Computed values

At the r2SCAN level, a Si vacancy near the Si4O5N2/Si(001) interface (4-fold Si-coordinated site in Si, 3.3 Å away from interface 2, EF = EV(Si), μ from elemental Si) (remark: one site in one model; includes a wider rearrangement of the stack; the carrier is trapped on other atoms nearby; not converged with the cell's size; not checked against measurements) shows an E_form(q = +1) of 2.64 eV. At the r²SCAN+rVV10 with PBEsol's Born charges and ε∞ level, rutile TiO2 with 1 In for Ti and 1 interstitial H in 8 formula units (lowest arrangement found, stress-free, space group P1, the ideal rutile cell's axes a ≤ b, single domain at 0 K and fixed strain) (remark: this method missed its lab check; undoped rutile TiO2 comes out much too soft) shows an avg. static dielectric constant κ of 81.2, a static relative permittivity along the a axis of 88.0, a b-axis static dielectric constant of 80.4 and a zero-frequency relative permittivity for E ∥ c of 75.1. At the HSE06 ΔSCF on r²SCAN geometries level, F on O's site next to In on Hf's site in monoclinic HfO2 (space group P21/c) (charge 0, on the O site with 3 Hf at 2.04 to 2.14 Å, atom: In with 6 O at 2.10 to 2.33 Å and 1 F at 2.37 Å, part of the defect) (remark: such values missed their lab check, which had only other elements) shows an In 3d core-level shift with respect to In_Hf in the -1 charge state of 0.47 eV. At the TASK level, rock-salt SnAs (space group Fm-3m) (remark: not checked against measurements) shows a ballistic-limit conductance per cross-sectional area, current crossing the (001) plane of 0.677 ×10¹⁵ S/m², a ballistic-limit conductance per cross-sectional area, current crossing the (110) plane of 0.778 ×10¹⁵ S/m², a ballistic-limit conductance per cross-sectional area, current crossing the (111) plane of 0.824 ×10¹⁵ S/m² and a direction-averaged specific Sharvin conductance of 0.766 ×10¹⁵ S/m². According to r²SCAN-D4/SMD//B3LYP-D4 with no outer waters, [RuO2F2(H2O)](aq) + HF ⇌ [RuOF3(OH)(H2O)](aq) (remark: not checked against measurements, and ωB97M-V/SMD's mean absolute error on binding constants is 8.1 log units) has a logarithmic equilibrium constant log K at 25 °C of -5.7. According to r2SCAN, Ca(Al) in α-Al2O3 (space group R-3c, no. 167) (spin magnetic moments of 1 and 0 μB in charge states 0 and -1, respectively) (remark: such energies were too low in their lab check) has a photon energy of vertical emission on electron capture at charge 0, if radiative of 5.80 eV and a vertical absorption energy for exciting a valence band electron to the defect at charge 0 of 1.35 eV. According to PBE0-D3(BJ)//ωB97X-D3(BJ), the gas-phase ion-pair formation e⁻ + ZnH(NMe2) → Zn(NMe2)⁺ + H⁻ + e⁻ (remark: not checked against measurements) has a 0 K thermochemical limit for the reaction of 9.90 eV. According to r²SCAN on HSE06 geometries, Zn(Si) in 4H-CSi (4H polytype, charge 0, spin 1, on the hexagonal site of Si, about Cs symmetry, nucleus: Si with 4 C at 1.85 to 1.89 Å, 1.85 Å from the atom with the most spin, mean of 2 alike) (remark: the isotropic part lacks core polarization) has a ²⁹Si a_iso of 9.53 MHz and a ²⁹Si anisotropic hyperfine parameter b (with A∥ = a + 2b) of -0.40 MHz. At the PBEsol (partly with r²SCAN force constants) + T-matrix level, As(O) in α-Ga2O3 (space group R-3c, no. 167) (in the q = -1 charge state) (remark: not checked against measurements; the defect's scattering is probably a little low; a weak resonance can come from the cell's size) shows a frequency of resonant phonon scattering of 1.9 THz. At the rev-vdW-DF2 level, the reaction Mo((CH3)3CNH)(NH2)* → Mo((CH3)3CNH2)(NH)* on Mo/N-terminated β-Mo2N(001) (remark: this method puts whole depositions too far uphill; the program warned about an electronic state) shows a ΔE_rxn (species adsorbed separately) of 0.97 eV. At the optB88-vdW//PBE0-D3(BJ) level, the gas-phase reaction Al(hfac)Cl2 → Al(hfac)Cl + Cl (hfac: hexafluoroacetylacetonate) (remark: not checked against measurements) shows a molar reaction enthalpy at 298 K of 430.7 kJ/mol. According to PBE0-D3(BJ) on r²SCAN+rVV10 geometries, one Ar atom in amorphous-phase Si3N4 (at the bottleneck of one simulation cell, centered 1.92 Å from the nearest atom of the unperturbed glass, shortest guest–host contact Ar···N 2.36 Å) (remark: not checked against measurements; a learned potential made the glass; bonds of the glass change; the gas only turns or shifts at the saddle; counted from a lower form of the glass; a lower path may be missing) has a permeation barrier (highest point on the lowest-barrier path through the glass, relative to the free gas) of 8.11 eV and a bottleneck energy of the easiest diffusion path through the glass, relative to the most stable site of 6.81 eV. At the HSE06 level, Pca2₁ Hf0.5Zr0.5O2 with 6.25% Ta on cation sites and 3.12% N on anion sites (zero stress, one Hf15Zr15Ta2O62N2 special quasirandom structure (SQS)) (remark: not checked against measurements) shows a polycrystalline bulk modulus in the Hill approximation of 215 GPa and a Hill shear modulus, GH of 114 GPa. At the PBEsol on r²SCAN+rVV10 geometries level, the (010) 180° domain wall in orthorhombic Pca21 Hf0.750Ce0.250O2 (tetragonal pattern in antiphase across the wall, in-register polar layers, local Pbca (space group 61) arrangement, 168-site random-alloy model, one configuration only) (remark: not checked against measurements) shows a domain wall energy density of -6 mJ/m² and a mean barrier for the wall to move one step, held flat (with oxygen crossing the cation plane) of 352 mJ/m². At the r²SCAN-D4/SMD//B3LYP-D4 level, aqueous H2O2/F⁻ oxidation of the Ge-Si bond in a GeH2(SiH3)-SiH3 cluster representing SiGe (stepwise oxidation by 1 molar preassociated etchant with 3 added explicit waters) (remark: this method missed its lab check; the change with temperature is unreliable; ωB97M-V's barriers for Ge and SiGe are far above those from measured etch rates) shows a log10 of the reaction rate per bond in 1/s from the Eyring equation at 80 °C with the preassociated etchant complex at 1 M of 1.4. According to RPBE + Boltzmann transport, Ca2MgPd2 (space group Immm) (remark: the same calculation in r2SCAN missed its lab check) has an electron-phonon resistivity at 673 K along [100] of 13.2 μΩ cm, a b-axis phonon-limited resistivity at 673 K of 15.1 μΩ cm, a c-axis phonon-limited resistivity at 673 K of 19.1 μΩ cm and a directionally averaged electron-phonon resistivity at 673 K of 15.4 μΩ cm. According to transition-state theory on rev-vdW-DF2 with r²SCAN+rVV10's prefactor, an individual Au atom on an uncovered AlN(10-10) substrate (remark: the same calculation in r2SCAN+rVV10 missed its lab check on barriers) has an adatom hop rate per path along the easy diffusion direction at 25 °C of 2.3e+06 s⁻¹, an adatom hop rate per path along the easy diffusion direction at 100 °C of 4.1e+07 s⁻¹, an adatom hop rate per path along the easy diffusion direction at 250 °C of 1.1e+09 s⁻¹ and an adatom hop rate per path along the easy diffusion direction at 400 °C of 6.7e+09 s⁻¹. According to LDA on r²SCAN+rVV10 geometries, a shorted capacitor of polar (Pca21) Hf0.5Zr0.5O2 (001) between Mo(110) electrodes (8 cation planes thick, ordered alloy, bcc Mo strained to fit the film, abrupt single-domain model, polarization counted from cubic fluorite, with Ta in place of all the outermost cations and 1/2 O added for each outermost cation at its top interface, polarized toward the top interface) (remark: not checked against measurements) has a ΔΦBn (top interface, vs. stoichiometric interface) of -0.12 eV. At the LAK on r²SCAN geometries level, an O atom (bonded to 2 Ga and 2 Zn; 3.98 Å from the defect) at an O vacancy (charge 0; the missing O was bonded to 2 In, 1 Ga and 1 Zn; nearest metals In at 1.9 Å, Zn at 2.0 Å, Ga at 2.0 Å, In at 2.1 Å and Zn at 3.3 Å) in InGaZnO4 with an amorphous structure (remark: such values missed their lab check; a learned potential made the glass; the sign means little, as η is near 1) shows an oxygen-17 quadrupolar coupling C_Q of -2.66 MHz. According to r²SCAN-D4//ωB97X-D3(BJ), the gas-phase dissociative electron attachment e⁻ + C2HF → C2F + H⁻ (parent molecule: fluoroacetylene) (remark: not checked against measurements) has a 0 K thermochemical limit for the reaction of 4.82 eV. According to B3LYP-D4/C-PCM, the fourth transition state in the aqueous cleavage of the Si-H bond of Si(SiH3)(NH2)(OH)-H (a cluster model of silicon with nitrogen) by F⁻ (3 further explicit waters, etchant at 1 mol/L, associative path; at this point: Si-H breaks) has a length of the Si–H bond to the leaving group of 2.239 Å and a magnitude of the imaginary vibrational frequency of 345 cm⁻¹. At the LAK level, NiCuSb2 (space group P-3m1) (remark: not checked against measurements) shows an a-axis ρ₀λ figure of merit in the constant-mean-free-path approximation of 10.7 ×10⁻¹⁶ Ω m², a c-axis ρ₀λ figure of merit in the constant-mean-free-path approximation of 16.5 ×10⁻¹⁶ Ω m² and a (ρ₀λ)_avg, average over transport directions, constant mean free path of 12.1 ×10⁻¹⁶ Ω m². According to HSE06 + Boltzmann transport with a constant relaxation time, B2GeTa5 (space group I4/mcm, no. 140) (DFT-r2SCAN optimised crystal structure) (remark: the same calculation in r2SCAN missed its lab check on Hall coefficients for a constant mean free path) has a normal Hall coefficient at 295 K (low field along a, negative for n-type conduction) of 4.96 ×10⁻¹⁰ m³/C, a RH (ordinary, B → 0, B ∥ c, T = 295 K, negative if electron-like) of 5.80 ×10⁻¹⁰ m³/C and a 295 K ordinary Hall coeff. (low field, avg. over directions, − for electrons, + for holes) of 5.24 ×10⁻¹⁰ m³/C. According to r²SCAN+rVV10, the reaction HfCpCl3 → Hf(C5H5)Cl2* + Cl* (HfCpCl3 = trichloro(cyclopentadienyl)hafnium) at a full inhibitor layer of butanethiol (bound by BuSH → C4H9S* + ½ H2; 6.1 per nm²), less one molecule per cell, on clean copper (111) surface (surface cell area 1.48 nm²) (remark: not checked against measurements; a product has no bond to the surface, and might desorb) has an E(adsorbed products) − E(separated reactants) of 0.79 eV.